Calculated properties

Compound, Case, Method, Remark, Result
anatase-based superlattice with TiO₂ and HfO₂ layers parallel to the (001) plane, "2/1 cation-layer sequence, relaxed at zero stress, symmetry C2/c, ideal anatase axes, a ≤ b, 0 K single domain, strain frozen", LDA, the same calculation in r2SCAN+rVV10 missed its lab check, Tr(ε_static)/3 40.7; out-of-plane εs 20.0; zero-frequency relative permittivity along a 51.0; static dielectric constant along b 51.0; static dielectric constant along c 20.1
"rock-salt MgO:(Al,N) with 2 Al_Mg and 2 N_O in 16 formula units", "lowest arrangement found, stress-free, space group Fmmm, pseudocubic axes a ≤ b ≤ c, single domain at 0 K and fixed strain", PBEsol, "the same calculation in r2SCAN+rVV10 missed its lab check; r2SCAN+rVV10 misses the rise in permittivity seen in real (Be,Mg)O films", Tr(ε_static)/3 12.9; zero-frequency relative permittivity along a 12.8; static dielectric constant along b 12.8; static dielectric constant along c 13.0
monoclinic (P21/c) HfO2 with Se on 3.12% of the anion sites, "stress-free, Hf32O62Se2 cell", HSE06, -, "mean static dielectric constant at fixed strain 18.7; lowest principal low-frequency permittivity at constant strain, electronic plus ionic 15.8; intermediate principal value of the clamped static dielectric tensor 18.8; highest principal component of the static clamped-strain permittivity 21.6"
polar o-Hf₀.₅Zr₀.₅O₂ with 6.25% of the cations replaced by Ag and 4.69% of the O sites left vacant as compensation, "stress-free, Hf₁₅Zr₁₅Ag₂O₆₁ SQS supercell, one configuration", r2SCAN+rVV10, -, "mean static dielectric constant at fixed strain 25.9; ε11^S (static, a = long axis) 20.8; b-axis static k value at fixed strain 24.5; static dielectric tensor component ε33 at fixed strain, with 3 along the polar axis c 32.3"
"(Mg, Ta)-codoped t-HfO₂ (P42/nmc) with dopants on 3.12% and 6.25% of cation sites, respectively", "stress-free, Hf₂₉Ta₂MgO₆₄ SQS supercell, one configuration", LDA, "the same calculation in r2SCAN+rVV10 missed its lab check; the cell is held, and may deform if free; functionals disagree widely", "mean static dielectric constant at fixed strain 81.9; lowest principal low-frequency permittivity at constant strain, electronic plus ionic 19.2; intermediate principal value of the clamped static dielectric tensor 72.3; highest principal component of the static clamped-strain permittivity 154.3"
rutile TiO2 with 2 W for Ti and 1 Ti vacancy in 16 formula units, "lowest arrangement found, stress-free, space group Fmm2, the ideal rutile cell's axes a ≤ b, single domain at 0 K and fixed strain", PBEsol, "the same calculation in r2SCAN+rVV10 missed its lab check; a very soft mode makes the permittivity uncertain along one axis; functionals disagree on whether it's polar; the cell is polar, so this may be a frozen ferroelectric's response; undoped rutile TiO2 comes out much too soft", Tr(ε_static)/3 390; zero-frequency relative permittivity along a 301; static dielectric constant along b 301; static dielectric constant along c 570
rutile TiO₂ with 2 Ti replaced by Sc and 1 by W in a supercell of 16 formula units, "energetically preferred among the configurations studied, no residual stress, space group No. 8 (Cm), a ≤ b (ideal rutile host axes), monodomain at 0 K with strain held fixed", LDA, "the same calculation in r2SCAN+rVV10 missed its lab check; the rutile cell can't hold a distortion that may lower it; functionals disagree on how polar it is; the cell is polar, so this may be a frozen ferroelectric's response; undoped rutile TiO2 comes out much too soft", Tr(ε_static)/3 412; zero-frequency relative permittivity along a 198; static dielectric constant along b 198; static dielectric constant along c 840
anatase TiO₂ supercell of 16 formula units with 1 Ti replaced by Bi and 1 H added interstitially, "lowest-energy arrangement found, stress-free, space group Pm, axes of the ideal anatase cell with a ≤ b, single domain at 0 K, clamped strain", LDA, the same calculation in r2SCAN+rVV10 missed its lab check, Tr(ε_static)/3 40.0; zero-frequency relative permittivity along a 45.8; static dielectric constant along b 48.7; static dielectric constant along c 25.5
perovskite phase of KNbO₃, "(111)-oriented film, +2% biaxial strain, Cm, apc ≤ bpc ≤ cpc, single-domain, 0 K, clamped", r2SCAN+rVV10 with PBEsol's Born charges and ε∞, this method missed its lab check, Tr(ε_static)/3 29.0; static relative permittivity along the film normal 29.7; zero-frequency relative permittivity along a 28.9; static dielectric constant along b 29.1; static dielectric constant along c 29.1
polar o-Hf₀.₂₅Zr₀.₇₅O₂ with 6.25% of the cations replaced by Y and 1.56% of the O sites left vacant as compensation, "stress-free, Zr₂₃Hf₇Y₂O₆₃ SQS supercell, one configuration", LDA, -, "mean static dielectric constant at fixed strain 23.9; ε11^S (static, a = long axis) 20.6; b-axis static k value at fixed strain 25.3; static dielectric tensor component ε33 at fixed strain, with 3 along the polar axis c 25.8"
P21/c HfO₂ with S substituting for 1.56% of the anions, "Hf₃₂O₆₃S supercell, cell shape and volume relaxed to zero stress", r²SCAN, -, "mean static dielectric constant at fixed strain 18.4; lowest principal low-frequency permittivity at constant strain, electronic plus ionic 15.1; intermediate principal value of the clamped static dielectric tensor 19.0; highest principal component of the static clamped-strain permittivity 20.9"
anatase-phase TiO₂ in which 1 Sc and 1 Sb replace Ti atoms in a cell of 16 formula units, "lowest-energy arrangement found, stress-free, space group Pm, axes of the ideal anatase cell with a ≤ b, single domain at 0 K, clamped strain", LDA, the same calculation in r2SCAN+rVV10 missed its lab check, Tr(ε_static)/3 42.6; zero-frequency relative permittivity along a 55.4; static dielectric constant along b 48.5; static dielectric constant along c 24.0
polar o-Hf₀.₅Zr₀.₅O₂ co-doped with cation-site Sc (6.25%) and anion-site H (3.12%), "stress-free, Hf₁₅Zr₁₅Sc₂O₆₂H₂ SQS supercell, one configuration", HSE06, -, "mean static dielectric constant at fixed strain 22.2; ε11^S (static, a = long axis) 19.3; b-axis static k value at fixed strain 23.4; static dielectric tensor component ε33 at fixed strain, with 3 along the polar axis c 23.8"
"ZrO₂:(Al,V) in the polar Pca2₁ phase, on 3.12% and 3.12% of cation sites respectively", "stress-free, Zr₃₀AlVO₆₄ SQS supercell, one configuration", LDA, -, "mean static dielectric constant at fixed strain 28.3; ε11^S (static, a = long axis) 25.0; b-axis static k value at fixed strain 29.5; static dielectric tensor component ε33 at fixed strain, with 3 along the polar axis c 30.3"
"Gd,Ti-codoped t-Hf₀.₅Zr₀.₅O₂ (P42/nmc) with 6.25% Gd and 3.12% Ti on the cation sublattice and 1.56% of O sites vacant for charge compensation", "stress-free, Zr₁₅Hf₁₄Gd₂TiO₆₃ SQS supercell, one configuration", HSE06, the same calculation in r2SCAN+rVV10 missed its lab check, "mean static dielectric constant at fixed strain 43.1; lowest principal low-frequency permittivity at constant strain, electronic plus ionic 22.1; intermediate principal value of the clamped static dielectric tensor 48.6; highest principal component of the static clamped-strain permittivity 58.7"
"rock-salt MgO:(B,N) with 1 B_Mg and 1 N_O in 16 formula units", "lowest-energy configuration found, relaxed at zero stress, space group Cm, pseudocubic axes a ≤ b ≤ c, single domain, clamped, 0 K", r2SCAN+rVV10 with PBEsol's Born charges and ε∞, "this method missed its lab check; r2SCAN+rVV10 misses the rise in permittivity seen in real (Be,Mg)O films", Tr(ε_static)/3 9.85; zero-frequency relative permittivity along a 9.59; static dielectric constant along b 9.99; static dielectric constant along c 9.99
"(Si, Ti)-codoped t-HfO₂ (P42/nmc) with dopants on 6.25% and 6.25% of cation sites, respectively", "stress-free, Hf₂₈Si₂Ti₂O₆₄ SQS supercell, one configuration", r2SCAN+rVV10, "this method missed its lab check; the tetragonal cell is distorted, and is tetragonal only on average; the cell is held, and may deform if free", "mean static dielectric constant at fixed strain 43.6; lowest principal low-frequency permittivity at constant strain, electronic plus ionic 18.6; intermediate principal value of the clamped static dielectric tensor 53.8; highest principal component of the static clamped-strain permittivity 58.3"
"Sr-doped t-ZrO₂ (P42/nmc) with 3.12% cation substitution, 1.56% charge-compensating and 1.56% uncompensated O vacancies per O site", "stress-free, Zr₃₁SrO₆₂ SQS supercell, one configuration", r²SCAN, the same calculation in r2SCAN+rVV10 missed its lab check, "mean static dielectric constant at fixed strain 58.6; lowest principal low-frequency permittivity at constant strain, electronic plus ionic 21.4; intermediate principal value of the clamped static dielectric tensor 73.2; highest principal component of the static clamped-strain permittivity 81.1"
monoclinic (P21/c) Hf0.5Zr0.5O2 with Ta on 12.5% of the cation sites and N on 6.25% of the anion sites, "stress-free, one quasi-random Hf14Zr14Ta4O60N4 cell", HSE06, -, "mean static dielectric constant at fixed strain 19.4; lowest principal low-frequency permittivity at constant strain, electronic plus ionic 16.3; intermediate principal value of the clamped static dielectric tensor 20.6; highest principal component of the static clamped-strain permittivity 21.2"
a (100) superlattice of anatase TiO2 and GeO2, "2 and 1 cation planes in turn, stress-free, space group Imma, the ideal anatase cell's axes, single domain at 0 K and fixed strain", r2SCAN+rVV10 with PBEsol's Born charges and ε∞, this method missed its lab check, Tr(ε_static)/3 27.7; out-of-plane εs 30.0; zero-frequency relative permittivity along a 30.0; static dielectric constant along b 32.9; static dielectric constant along c 20.3
"HfO₂:(La,P) in the polar Pca2₁ phase, on 6.25% and 6.25% of cation sites respectively", "stress-free, Hf₂₈La₂P₂O₆₄ SQS supercell, one configuration", r2SCAN+rVV10, the polar phase is strongly distorted, "mean static dielectric constant at fixed strain 29.3; ε11^S (static, a = long axis) 22.0; b-axis static k value at fixed strain 28.7; static dielectric tensor component ε33 at fixed strain, with 3 along the polar axis c 37.2"
monoclinic P21/c HfO₂ with 3.12% anion-site N doping and 1.56% of O sites vacant for charge compensation, "Hf₃₂O₆₁N₂ supercell in its lowest-energy orientation, clamped to the -2% biaxially strained (001) plane of the polar phase", r2SCAN+rVV10, not checked against measurements, "mean static dielectric constant at fixed strain 16.5; static κ normal to the film at fixed strain, long axis out-of-plane, 2-fold axis in-plane 14.7; mean optical dielectric constant 4.68; lowest principal low-frequency permittivity at constant strain, electronic plus ionic 14.2; intermediate principal value of the clamped static dielectric tensor 17.4; highest principal component of the static clamped-strain permittivity 17.8"
perovskite BaZrO3 with 2 Sn for Zr in 8 formula units, "one quasi-random cell, stress-free, space group Cmcm, pseudocubic axes a ≤ b ≤ c, single domain at 0 K and fixed strain", LDA, the same calculation in r2SCAN+rVV10 missed its lab check, Tr(ε_static)/3 36.8; zero-frequency relative permittivity along a 35.1; static dielectric constant along b 35.1; static dielectric constant along c 40.2
tetragonal P42/nmc Hf₀.₅Zr₀.₅O₂ co-doped with Al on 6.25% of cation sites and F on 3.12% of anion sites, "stress-free, Hf₁₅Zr₁₅Al₂O₆₂F₂ SQS supercell, one configuration", r²SCAN, "the same calculation in r2SCAN+rVV10 missed its lab check; the tetragonal cell is distorted, and is tetragonal only on average", "mean static dielectric constant at fixed strain 30.3; lowest principal low-frequency permittivity at constant strain, electronic plus ionic 18.7; intermediate principal value of the clamped static dielectric tensor 34.7; highest principal component of the static clamped-strain permittivity 37.5"